Calculations on the gas-phase reaction GaEt3 + H2O → GaEt2(OH) + C2H6 with PBE0-D3(BJ) yield a size of the imaginary frequency along the reaction coordinate at the transition state of 1330 cm^-1, a length of the O-H bond being cleaved at the first-order saddle point of 1.222 angstrom, a length of the Ga-C bond being cleaved at the first-order saddle point of 2.226 angstrom, a RTS(C-H) for bond formation of 1.439 angstrom and a RTS(Ga-O) for bond formation of 2.024 angstrom.
With HSE06 ΔSCF on r2SCAN geometries, we obtain for a Ga atom (neighbours O at 1.81, 1.83 and 1.84 Å; H at 1.62 Å; nearest metal Zn at 3.03 Å; 1.62 Å from the defect) at an O vacancy holding one H (charge +1; as H on metal; the missing O was bonded to 1 In, 1 Ga and 2 Zn; nearest metals Ga at 1.9 Å, Zn at 2.0 Å, In at 2.1 Å, Zn at 2.6 Å and Ga at 3.5 Å) in amorphous InGaZnO4 quenched at 270 K/ps (remark: not checked against measurements; a learned potential made the glass; without the cell's charged background, about 0.2 eV higher per unit of positive charge) a Ga 2p core-level shift (CLS) from the mean Ga binding energy in the pristine film of -0.47 eV.
Calculations on an O vacancy with added S near the interface of amorphous Al2O3 on amorphous InGaZnO4 (2.4 Å into the amorphous InGaZnO4 from interface 1) with r2SCAN (remark: one site in one model; a nearby site is lower; a lower state of another sort isn't counted; a lower structure may be missing; not checked against measurements) yield an Eb(S) at EF = EC of a-InGaZnO4 (vs. free S atom, Eb > 0 means bound) of 4.47 eV.
Calculations on the aqueous equilibrium [Ni(H2O)6]²⁺ + C6H6NO6³⁻ ⇌ [Ni(C6H6NO6)(H2O)2]⁻ + 4 H2O (ligand, in any protonation state: nitrilotriacetate) with LC-ωPBE-D3(BJ)/SMD//B3LYP-D4 with no outer waters (remark: the same calculation in ωB97M-V/SMD missed its lab check; the method's mean absolute error on like measurements is 8.8 log units) yield a log stability constant (log₁₀ K) at 25 °C of 34.9.
With harmonic transition-state theory on rev-vdW-DF2, we obtain for the reaction acac* → CH3C(O)CC(CH3)O* + H* on Ru/Si-terminated CsCl-type RuSi(110) (acac: acetylacetonate) (remark: this method missed its lab check on barriers) a log₁₀ of the forward rate constant kf (s⁻¹) at 200 °C of 8.5, a log₁₀ of the forward rate constant kf (s⁻¹) at 300 °C of 9.5, a log₁₀ of the forward rate constant kf (s⁻¹) at 400 °C of 10.1 and a 300 °C reverse rate constant per site at unit coverages, log10(k/s⁻¹) of 7.4.
With harmonic transition-state theory on rev-vdW-DF2, we obtain for the elementary step CH4* + * → CH3* + H* on RuAl(100) with Al termination (remark: this method missed its lab check on barriers) a log₁₀ of the forward rate constant kf (s⁻¹) at 200 °C of -4.0, a log₁₀ of the forward rate constant kf (s⁻¹) at 300 °C of -1.5, a log₁₀ of the forward rate constant kf (s⁻¹) at 400 °C of 0.2, a 300 °C reverse rate constant per site at unit coverages, log10(k/s⁻¹) of 0.0 and a log10 of the reactive uptake coefficient per gas-surface collision at T = 300 °C of -13.0.
Calculations on h-BN-like ZnO with 8.33% Be substitution on the cation sublattice, layers constrained to be planar (no applied stress, one SQS realization with cell contents Zn44Be4O48) with r2SCAN+rVV10 yield a mean Bader charge on Zn atoms of 1.31 e, a mean Bader charge on Be atoms of 1.77 e and a mean Bader charge on O atoms of -1.35 e.
With transition-state theory on r2SCAN+rVV10, we obtain for the reaction MoCl5 → MoCl4* + Cl* on amorphous SiO2 surface with an OH density of 4.1 nm⁻² (10 Pa gas pressure, 1.45 nm² cell) (remark: this method missed its lab check on sticking probabilities; one patch of a glass that a learned potential made; the slab has a lower form; with estimated vibrations) a base-10 logarithm of the per-site net rate in s⁻¹ at 150 °C, assuming no competing reactions of -24.7, a base-10 logarithm of the per-site net rate in s⁻¹ at 250 °C, assuming no competing reactions of -20.1, a base-10 logarithm of the per-site net rate in s⁻¹ at 350 °C, assuming no competing reactions of -17.0 and a base-10 logarithm of the per-site net rate in s⁻¹ at 450 °C, assuming no competing reactions of -14.7.
Calculations on RuO4 adsorbed on a full inhibitor layer of acetic acid (bound by AcOH → C2H3O2* + ½ H2; 7.6 per nm²), less one molecule per cell, on clean ruthenium (0001) surface (10 Pa gas pressure, 1.57 nm² cell) with transition-state theory on optB88-vdW//r2SCAN+rVV10 (remark: not checked against measurements; its electronic state is in doubt; with estimated vibrations) yield a log10 of the fractional coverage of physisorbed or chemisorbed intact molecules in equilibrium with the gas at 250 °C, not counting reactions of 0.0.
Calculations on the gas-phase dissociative ionization e⁻ + SiH2(NHtBu)2 → SiH(NHtBu)2 + H⁺ + 2 e⁻ with r2SCAN-D4//ωB97X-D3(BJ) (remark: not checked against measurements) yield a thermochemical onset at 0 K of 17.36 eV.
With r2SCAN+rVV10, we obtain for the etch step (*Si)2(*SiH)SiF + HF(g) + H2O(g) → (*Si)2SiF2 + *SiH2 + H2O(g) (HF breaking the Si-Si dimer bond, with H2O as the proton's relay; doped with As; As in place of a subsurface Si, two bonds from the site) on (100) silicon with a 2×1 dimer reconstruction and every dimer atom singly H-terminated (periodic slab with a lateral area of 1.18 nm²) (remark: a state is metallic, and so sensitive to the k-mesh; for very heavy doping, and the dopant's effect is uncertain by about 0.1 eV) a change in perpendicular dipole moment per cell from the starting surface to the end of the step (positive towards the vacuum, any evolved gas removed) of 0.01 e Å.
With ωB97M-V/SMD//B3LYP-D4 with no outer waters, we obtain for the aqueous conversion of [CeF(H2O)7]³⁺ (square antiprismatic, singlet) to [CeF(H2O)8]³⁺ (tricapped trigonal prismatic, singlet) (any H2O consumed or released counted as liquid water) (remark: not checked against measurements) a ΔG⦵ at 25 °C of 2.8 kJ/mol.
Calculations on gaseous Hf(SiH3)(OMe)3 (name: trimethoxo(silyl)hafnium) with ωB97X-D3(BJ) yield a zero-point energy EZP of 4.054 eV.
Calculations on La on Hf's site next to a vacancy of O in monoclinic HfO2 in P21/c (on the O site with 3 Hf neighbours at a mean 2.08 Å, net spin 0 μB at charge +1 and 1 μB at charge 0) with HISS (remark: such values missed their lab check) yield an Eem for electron capture at q = +1 (vertical, if radiative) of 0.64 eV and a vertical photoionisation energy for electron release from charge state 0 of 3.32 eV.
With transition-state theory on rev-vdW-DF2//r2SCAN+rVV10 (no better than guessing on published processes), we obtain for the initial uptake of HfCl4 with no inhibitor on pristine Ru(0001) compared to a-HfO2 with a surface OH density of 6.7 per nm² (at 10 Pa precursor) (remark: this method missed its lab check on sticking probabilities; first steps on ideal surfaces, not a film's selectivity; one patch of a glass that a learned potential made; this approach missed its lab check on selectivity; uptake on HfO2 may be too high; uptake on Ru(0001) may be too high) an orders of magnitude by which uptake on Ru(0001) is faster than on HfO2 at 150 °C of 0.0, an orders of magnitude by which uptake on Ru(0001) is faster than on HfO2 at 250 °C of 0.0 and an orders of magnitude by which uptake on Ru(0001) is faster than on HfO2 at 350 °C of 0.0.
With r2SCAN-D4/SMD//B3LYP-D4, we obtain for Cl⁻-induced Hf–O bond scission in the HfO2 model cluster Hf(OH)3-OHf(OH)3 in water (3 additional explicit waters, etchant concentration 1 mol/L, via initial coordination of the entering group to the metal) (remark: this method missed its lab check; the metal has fewer neighbors than in many solids, so may react far more easily than its film; the metal may hold too few waters; ωB97M-V's barriers on metals are below measured ones; forms with a further bridge, which can be much lower, were left out) a maximum Gibbs energy rise from the reactants or any minimum to a later transition state at 25 °C of 57.5 kJ/mol and a base-10 logarithm of the per-bond Eyring rate in s⁻¹ at 25 °C and an etchant concentration of 1 mol L⁻¹ of 2.7.